At the mBEEF level, Ba2Au4ZnGe3 (P-4m2) shows a near-Fermi-level density of states (DOS, window half-width ≈ 0.4 eV) of 0.410 states/eV per atom.
At the SOGGA level, the point defect Pb_Mo (site 2 of 4) in TaMo15 (No. 221) (1/30 substitution) shows a near-Fermi-level density of states (DOS, window half-width ≈ 0.4 eV) of 0.589 states/eV per atom.
At the optB88-vdW level, Hf2CrN3 (No. 71) shows a near-Fermi-level density of states (DOS, window half-width ≈ 0.4 eV) of 0.333 states/eV per atom, an electron spin polarization in an energy window around EF of -17.60 % and a largest on-site spin moment of 2.352 Bohr magnetons.
According to HSE12s, a neutral P-on-Zn antisite in Eu3Cu2Zn2P4 (P-3m1) (33-atom cell) has a near-Fermi-level density of states (DOS, window half-width ≈ 0.4 eV) of 0.145 states/eV per atom, an electron spin polarization in an energy window around EF of 31.62 %, a total spin moment ms of the cell of 62.16 Bohr magnetons and a largest on-site spin moment of 6.953 Bohr magnetons.
According to rVV10, the point defect P_Te (4-fold site) in PdTe4 (No. 53) (1/32 substitution) has a near-Fermi-level density of states (DOS, window half-width ≈ 0.4 eV) of 0.550 states/eV per atom.
At the DFT-LDA level, the point defect Te_W^{0} in Ti2WMoTe8 (No. 187) (48-atom supercell) shows a near-Fermi-level density of states (DOS, window half-width ≈ 0.4 eV) of 0.523 states/eV per atom.
According to r2SCAN meta-GGA, the point defect Ge_Al in SrPt3Al2 (No. 191) (1/12 substitution) has a near-Fermi-level density of states (DOS, window half-width ≈ 0.4 eV) of 0.283 states/eV per atom.
At the DFT (PBEsol) level, Sr2ZrTaO6 (No. 2) shows a near-Fermi-level density of states (DOS, window half-width ≈ 0.4 eV) of 0.224 states/eV per atom.
At the BEEF-vdW level, YNi4As2 (No. 136) shows a near-Fermi-level density of states (DOS, window half-width ≈ 0.4 eV) of 0.760 states/eV per atom.
At the rev-vdW-DF2 level, the point defect Mg_Pd^{0} in Mg3Pd2AuGa3 (No. 189) (27-atom supercell) (remark: doubtful) shows a near-Fermi-level density of states (DOS, window half-width ≈ 0.4 eV) of 0.291 states/eV per atom.
According to mBEEF, Ga substituting for Ge in TiIrGe (P-6m2) (1 in 12) has a near-Fermi-level density of states (DOS, window half-width ≈ 0.4 eV) of 0.610 states/eV per atom.
According to DFT (PBEsol), Ti4Mo (No. 2) has a near-Fermi-level density of states (DOS, window half-width ≈ 0.4 eV) of 1.518 states/eV per atom.
At the HSE06 hybrid DFT level, the point defect Zn_In in Sr2MgIn2 (No. 127) (1/12 substitution) (remark: doubtful) shows a near-Fermi-level density of states (DOS, window half-width ≈ 0.4 eV) of 0.627 states/eV per atom.
According to TASK, the point defect Ni_i^{0} in BaNbNiAs2 (No. 119) (25-atom supercell) has a near-Fermi-level density of states (DOS, window half-width ≈ 0.4 eV) of 0.382 states/eV per atom.
According to HISS, BaNb4O6 (Cmmm) has a near-Fermi-level density of states (DOS, window half-width ≈ 0.4 eV) of 0.135 states/eV per atom.
At the r2SCAN+D3(BJ) level, the point defect Cu_i^{0} in LaY2Cu2Al7 (No. 12) (36-atom supercell) shows a near-Fermi-level density of states (DOS, window half-width ≈ 0.4 eV) of 0.351 states/eV per atom.